First-principles data

Task: estimate the PBEsol + transition-state theory with r2SCAN vibrations result for Al3Ta in I4/mmm (0.2 at.% excess Ta, D022 structure) (remark: the same calculation in r2SCAN missed its lab check on diffusion in compounds; a lower path may exist).
Answer: Arrhenius activation energy of the basal-plane mass-transport diffusion coefficient of complete formula units (not a tracer coefficient) at 300 °C 2.40 eV, log10[D_f.u. (cm² s⁻¹)] for net mass transport, not tracer diffusion, at 100 °C, ⊥ c -36.3, log10[D_f.u. (cm² s⁻¹)] for net mass transport, not tracer diffusion, at 300 °C, ⊥ c -25.0 and log10[D_f.u. (cm² s⁻¹)] for net mass transport, not tracer diffusion, at 400 °C, ⊥ c -21.9

Task: estimate the PBEsol + transition-state theory with r2SCAN vibrations result for orthorhombic Al2Ti in Cmmm, No. 65 (0.2 at.% Ti excess, a < b) (remark: the same calculation in r2SCAN missed its lab check on diffusion in compounds; a lower path may exist).
Answer: diffusion activation energy Q in the c direction at 300 °C for net transport of entire formula units (not tracer diffusion) 2.56 eV, lg(D_∥c/(cm²/s)) for net, non-tracer transport of complete formula units, T = 100 °C -38.4, lg(D_∥c/(cm²/s)) for net, non-tracer transport of complete formula units, T = 300 °C -26.2 and lg(D_∥c/(cm²/s)) for net, non-tracer transport of complete formula units, T = 400 °C -22.9